First-principles data

trigonal BaRu2O6 [#162], (11-20) face, 5.3 Å film / MACE-MPA-0 (machine-learned potential) / surface energy σ: 0.49 J/m²
tetragonal Nb4VGa3 [#140], (1 0 1) face, 6.7 Å film / BEEF-vdW (remark: doubtful: it includes the strain energy of another functional's geometry) / surface energy σ: 2.21 J/m²
orthorhombic Nb3SiN [#63], (1 1 0) face, 9.4 Å film / optB88-vdW (remark: doubtful: it includes the strain energy of another functional's geometry) / surface energy σ: 2.51 J/m²
tetragonal Ti2IrGe2 [#128], (1 0 0) face, 12.8 Å film / PBEsol / surface energy σ: 1.73 J/m²
trigonal ULa2O6 [#164], (11-20) face, 3.9 Å film / PBEsol / surface energy σ: 0.68 J/m²
Pd4CuAl3 [P4/mmm], (110) surface, 10.7 Å film / r2SCAN / surface energy σ: 1.40 J/m²
tetragonal TaRh2Al [#139], (1 0 0) face, 4.0 Å film / r2SCAN / surface energy σ: 2.45 J/m²
orthorhombic V2MoGe6 [#21], (0 0 1) face, 13.2 Å film / r2SCAN (remark: doubtful: it includes the strain energy of another functional's geometry) / surface energy σ: 1.32 J/m²
tetragonal CaY4Pt5 [#123], (1 0 1) face, 10.2 Å film / PBEsol / surface energy σ: 1.61 J/m²
trigonal Mg4Pd2Ag3 [#164], (10-10) face, 7.8 Å film / MACE-MPA-0 (machine-learned potential) / surface energy σ: 1.05 J/m²
monoclinic MgCd5Te6 [#8], (0 1 0) face, 13.7 Å film / BLYP (remark: doubtful: it includes the strain energy of another functional's geometry) / surface energy σ: 0.16 J/m²
Rb3O4F [I4/mmm], (100) surface, 4.0 Å film / HSEsol (remark: doubtful: it includes the strain energy of another functional's geometry) / surface energy σ: 0.23 J/m²
hexagonal CrN [#194], (11-20) face, 4.0 Å film / r2SCAN (remark: doubtful: it includes the strain energy of another functional's geometry) / surface energy σ: 2.79 J/m²
orthorhombic Cu2GeTe3 [#44], (0 1 0) face, 6.3 Å film / r²SCAN+SOC (remark: doubtful: it includes the strain energy of another functional's geometry) / surface energy σ: 0.34 J/m²
trigonal Zr3TiAs4 [#156], (11-20) face, 5.6 Å film / PBEsol / surface energy σ: 1.64 J/m²
trigonal NiAl5 [#164], (10-10) face, 7.3 Å film / HSE06 (remark: doubtful: it includes the strain energy of another functional's geometry) / surface energy σ: 1.10 J/m²
tetragonal Hf3RuZn2 [#123], (1 1 0) face, 4.6 Å film / r2SCAN / surface energy σ: 1.96 J/m²
monoclinic NbWGe4 [#12], (1 1 0) face, 12.4 Å film / optB86b-vdW (remark: doubtful: it includes the strain energy of another functional's geometry) / surface energy σ: 1.85 J/m²
tetragonal Fe2PdNi [#139], (1 0 0) face, 7.2 Å film / PBEsol / surface energy σ: 2.46 J/m²
trigonal TaTi2C3 [#164], (10-10) face, 10.7 Å film / r2SCAN / surface energy σ: 3.93 J/m²
tetragonal TiTaSb [#139], (1 0 0) face, 4.0 Å film / PBEsol / surface energy σ: 1.83 J/m²
tetragonal ScZrGe [#129], (0 0 1) face, 15.0 Å film / r2SCAN / surface energy σ: 1.00 J/m²
hexagonal Mg3Y3Ir2Au [#189], (10-10) face, 6.4 Å film / MACE-MPA-0 (machine-learned potential) / surface energy σ: 1.17 J/m²
hexagonal La6In2Al [#189], (10-10) face, 21.9 Å film / r²SCAN+SOC / surface energy σ: 0.87 J/m²
monoclinic YCu3P2 [#12], (0 0 1) face, 12.7 Å film / HSE06 (remark: doubtful: it includes the strain energy of another functional's geometry) / surface energy σ: 0.94 J/m²
monoclinic AuAlS2 [#13], (0 1 0) face, 7.1 Å film / r²SCAN+rVV10 / surface energy σ: 0.38 J/m²
monoclinic Gd2OS2 [#14], (0 1 0) face, 10.4 Å film / PET-OMat-S+D3(BJ) (machine-learned potential) / surface energy σ: 1.28 J/m²
monoclinic SrWGaO5 [#15], (0 1 0) face, 9.1 Å film / PET-MAD-S 1.6 (machine-learned potential) / surface energy σ: 0.70 J/m²
BaAgF5 [P-1], (100) surface, 8.3 Å film / HISS (remark: doubtful: it includes the strain energy of another functional's geometry) / surface energy σ: 0.34 J/m²
Pt3Ag2 [R-3m], (10-11) surface, 4.8 Å film / vdW-DF-C09 (remark: doubtful: it includes the strain energy of another functional's geometry) / surface energy σ: 2.16 J/m²
monoclinic K2Sn3Te5 [#12], (1 0 0) face, 6.8 Å film / PBEsol / surface energy σ: 0.14 J/m²
rhombohedral ScInS2 [#166], (11-20) face, 3.7 Å film / HSE06 / surface energy σ: 0.40 J/m²